Calculated properties

δ-AuSn, palladium replacing tin, x_Pd = 25%
functional: DFT-PBEsol
N(E) within ~0.4 eV of EF: 0.466 states/eV per atom

D019 Ti₃In, niobium replacing indium, 1-in-6 replacement
functional: OFR2
N(E) within ~0.4 eV of EF: 1.187 states/eV per atom

orthorhombic Al3 Pt1 Y4 (Pmm2), gallium replacing platinum, 1-in-4 replacement
functional: rev-vdW-DF2
N(E) within ~0.4 eV of EF: 0.902 states/eV per atom

monoclinic Pt2 S2 Se4 Ta1 (Cm), neutral sulfur vacancy (next to 2 Pt and 1 Ta), supercell size: 27 atoms
functional: r²SCAN+D3(BJ)
N(E) within ~0.4 eV of EF: 0.349 states/eV per atom

monoclinic Ag3 Pt5 (Cm)
functional: vdW-DF
N(E) within ~0.4 eV of EF: 0.755 states/eV per atom

Chevrel-phase Mo₆BiSe₈, neutral molybdenum vacancy, supercell size: 30 atoms
functional: r²SCAN+SOC
N(E) within ~0.4 eV of EF: 0.390 states/eV per atom

MoCrC (P3m1), neutral Cr-on-Mo antisite, 27-atom cell
functional: DFT (r2SCAN)
N(E) within ~0.4 eV of EF: 0.716 states/eV per atom

cubic Ge1 V7 (Pm3̄), aluminum replacing germanium, 1-in-4 replacement
functional: vdW-DF2
N(E) within ~0.4 eV of EF: 1.113 states/eV per atom

tetragonal Ag1 Cu2 Ni3 Sn2 (P4̄m2), gold replacing silver, 1-in-4 replacement
functional: r²SCAN+SOC
N(E) within ~0.4 eV of EF: 0.499 states/eV per atom

antiperovskite Co₃ZnC
functional: hybrid DFT (HSE06)
remark: doubtful: the cell isn't fully relaxed
N(E) within ~0.4 eV of EF: 0.158 states/eV per atom
spin polarisation near the Fermi level: -24.28 %
highest spin magnetic moment among all atomic sites: 1.959 Bohr magnetons

trigonal C2 Hf1 Ta1 (P3m1), manganese replacing hafnium (site 1 of 3), 1-in-9 replacement
functional: DFT (r2SCAN)
remark: doubtful: the run may have ended in a false, metastable or unconverged electronic or spin state
N(E) within ~0.4 eV of EF: 0.276 states/eV per atom
spin polarisation near the Fermi level: 0.53 %
total spin magnetic moment of the cell: 0.260 Bohr magnetons
highest spin magnetic moment among all atomic sites: 0.230 Bohr magnetons

ZrTiNbN3 (I4mm), neutral Nb-on-Zr antisite, 30-atom cell
functional: DFT (LDA)
N(E) within ~0.4 eV of EF: 0.413 states/eV per atom

Zr2Ge (I4/mcm)
functional: rMS-RPBEl
N(E) within ~0.4 eV of EF: 0.568 states/eV per atom

monoclinic Ca3 In1 Pt8 (Cm)
functional: hybrid DFT (HSE06)
N(E) within ~0.4 eV of EF: 0.368 states/eV per atom

monoclinic Al2 Au4 Sr3 (C2/m)
functional: r²SCAN+D3(BJ)+SOC
N(E) within ~0.4 eV of EF: 0.497 states/eV per atom

Hf2FeIr (P4/mmm)
functional: DFT (LDA)
N(E) within ~0.4 eV of EF: 0.709 states/eV per atom
spin polarisation near the Fermi level: 25.88 %
highest spin magnetic moment among all atomic sites: 0.911 Bohr magnetons

La3Pd2Ag (R-3c), neutral La-on-Ag antisite, 24-atom cell
functional: rev-vdW-DF2
N(E) within ~0.4 eV of EF: 0.936 states/eV per atom

trigonal Hf4 N6 Ti1 Zr1 (P3), neutral hafnium vacancy (site 1 of 2), supercell size: 36 atoms
functional: DFT (r2SCAN)
N(E) within ~0.4 eV of EF: 0.267 states/eV per atom

trigonal Co5 Fe6 Pt1 (P3̄m1), aluminum replacing iron (next to 8 Co and 6 Fe), 1-in-18 replacement
functional: DFT (r2SCAN)
N(E) within ~0.4 eV of EF: 0.572 states/eV per atom
spin polarisation near the Fermi level: -52.86 %
total spin magnetic moment of the cell: 80.88 Bohr magnetons
highest spin magnetic moment among all atomic sites: 3.191 Bohr magnetons

tetragonal Mo1 Nb1 W6 (P4/mmm), neutral antisite molybdenum on the tungsten sublattice (site 3 of 3), supercell size: 32 atoms
functional: vdW-DF-cx
N(E) within ~0.4 eV of EF: 0.442 states/eV per atom

fluorite-type platinum dialuminide (Fm3̄m), bismuth replacing platinum, 1-in-16 replacement
functional: HSE03
N(E) within ~0.4 eV of EF: 0.323 states/eV per atom

Ta2Ru5Al3 (P-1)
functional: DFT (r2SCAN)
N(E) within ~0.4 eV of EF: 0.378 states/eV per atom

tetragonal C4 Nb4 Ti1 (I4/m), neutral titanium vacancy, supercell size: 36 atoms
functional: hybrid DFT (HSE06)
N(E) within ~0.4 eV of EF: 0.255 states/eV per atom

Zr4PtSi (P4/mcc), neutral Pt-on-Zr antisite, 24-atom cell
functional: DFT-PBEsol
N(E) within ~0.4 eV of EF: 0.907 states/eV per atom

cubic Ba2 Ir3 O9 (I23), fluorine replacing oxygen (site 1 of 2), 1-in-18 replacement
functional: optPBE-vdW
N(E) within ~0.4 eV of EF: 0.548 states/eV per atom

orthorhombic Ag1 Al2 Mg1 Sr1 (Imm2)
functional: rev-vdW-DF2
N(E) within ~0.4 eV of EF: 0.471 states/eV per atom

monoclinic Mg8 Sr1 Zn4 (C2/m), neutral zinc vacancy, supercell size: 26 atoms
functional: hybrid DFT (HSE06)
N(E) within ~0.4 eV of EF: 0.345 states/eV per atom

trigonal molybdenum hemicarbide (P3̄1m)
functional: DFT (r2SCAN)
N(E) within ~0.4 eV of EF: 0.660 states/eV per atom

monoclinic P2 Pt5 (C2/c), nickel replacing platinum (site 3 of 3), x_Ni = 10%
functional: v2-sregTM
N(E) within ~0.4 eV of EF: 0.454 states/eV per atom

BaPtAuAsSb (P4/nmm)
functional: MS0
N(E) within ~0.4 eV of EF: 0.320 states/eV per atom

monoclinic ordered TaMo₀.₅W₀.₅Se₄ (Pm)
functional: HSE06+D3(BJ)
N(E) within ~0.4 eV of EF: 0.278 states/eV per atom

cubic Al8 Pt3 Ru5 (Pm3̄m)
functional: LAK
remark: doubtful
N(E) within ~0.4 eV of EF: 0.218 states/eV per atom